DFT results

| Crystal | Case | Method | Remark | Result |
|---|---|---|---|---|
| clean (0001) surface of cobalt | reaction MoCl5 → MoCl4* + Cl* at a full inhibitor layer of aniline (bound by aniline → C6H6N* + ½ H2; 2.0 per nm²), less one molecule per cell,, lateral cell area: 1.47 nm² | rev-vdW-DF2//r2SCAN+rVV10 | not checked against measurements; its electronic state is in doubt | E(adsorbed products) − E(separated reactants) -4.49 eV |
| the reaction CH2NH* → CH2* + NH* on Ni/Si-terminated NiSi(010) (axes b < a < c) | - | rev-vdW-DF2 | not checked against measurements | ΔE of reaction with adsorbates at infinite separation -0.53 eV |
| the reaction Ru(PF2)2(PF3)2* → Ru(PF2)2(PF3)* + PF3* on Ru(0001) | - | r2SCAN+rVV10//rev-vdW-DF2 | this method puts whole depositions too far uphill; a ligand is bound by another atom than usual | ΔE of reaction with adsorbates at infinite separation -0.48 eV |
| native oxide of tungsten, modeled as amorphous WO<sub>3</sub> with 4.1 OH per nm² | reaction [C2H3O2]* + Hf(NMe2)4 → NMe2* + [C2H3O2]Hf(NMe2)3 (Hf(NMe2)4 = tetrakis(dimethylamido)hafnium) at a full inhibitor layer of acetic acid (bound by AcOH + OH* → C2H3O2* + H2O; 3.4 per nm²), lateral cell area: 1.46 nm² | HSE06-D3(BJ)//r2SCAN+rVV10 | not checked against measurements; its electronic state is in doubt; may be too low, as electrons probably enter the slab's coarsely sampled conduction band; one patch of a glass that a learned potential made | E(adsorbed products) − E(separated reactants) -1.85 eV; overall reaction energy, separated reactants to separated products -0.94 eV |
| reaction Mo((CH3)3CN)2(N(CH3)2)2* → Mo((CH3)3CN)2(N(CH3)2)* + N(CH3)2* on Si-terminated hexagonal MoSi2(10-11) | - | optB88-vdW//rev-vdW-DF2 | this method puts whole depositions too far uphill | ΔE of reaction with adsorbates at infinite separation -1.60 eV |
| reaction Ti(N(CH3)2)2(C2H5)Cl* → Ti(N(CH3)2)2(C2H4)Cl* + H* on Al-terminated γ-TiAl(110) | - | optB88-vdW//rev-vdW-DF2 | this method puts whole depositions too far uphill | ΔE of reaction with adsorbates at infinite separation 0.14 eV |
| a-SiO<sub>2</sub> slab with 4.1 surface OH per nm² | reaction O-H* + Ru(EtCp)(NC4H4) → O-Ru(NC4H4)* + EtCpH (Ru(EtCp)(NC4H4) = (ethylcyclopentadienyl)(pyrrolyl)ruthenium), lateral cell area: 1.45 nm² | HSE06-D3(BJ)//r2SCAN+rVV10 | not checked against measurements; one patch of a glass that a learned potential made; the reference surface relaxed to a lower form; the slab has a lower form | E(adsorbed products) − E(separated reactants) 0.28 eV; overall reaction energy, separated reactants to separated products 2.27 eV; reaction energy from the separated reactants to the separated products, with the surface annealed 1.75 eV; energy required to desorb the gaseous product 1.99 eV |
| the reaction CH3CH(CH2)NCHCNC(CH2)CH2* → CH3CH(CH2)NCHCNCCH2* + CH2* on Ni-terminated δ-Ni2Si(100) (axes b < a < c) | - | r2SCAN+rVV10//rev-vdW-DF2 | not checked against measurements | ΔE of reaction with adsorbates at infinite separation 0.97 eV |
| amorphous HfO2 with 6.7 OH per nm² | reaction GaMe3 → GaMe2* + Me* (GaMe3 = trimethylgallium), 1.19 nm² cell | r2SCAN+rVV10 | not checked against measurements; one patch of a glass that a learned potential made | E(adsorbed products) − E(separated reactants) -0.90 eV |
| decomposition of adsorbed (CH3)2NNH2 to adsorbed N(CH3)2 and adsorbed NH2 on Ir(111) with 9.7 preadsorbed F atoms per nm² | periodic surface cell of 1.03 square nanometres | rev-vdW-DF2 | not checked against measurements | ΔE of reaction with adsorbates at infinite separation -0.42 eV |
| the reaction Ti(NH)Br* → TiBr* + NH* on N/Ti-terminated TiN(100) | - | rev-vdW-DF2 | this method puts whole depositions too far uphill | ΔE of reaction with adsorbates at infinite separation 2.47 eV |
| the reaction CNH2* → NH2* + C* on Mo(321) | - | RPBE//rev-vdW-DF2 | not checked against measurements | ΔE of reaction with adsorbates at infinite separation -1.16 eV |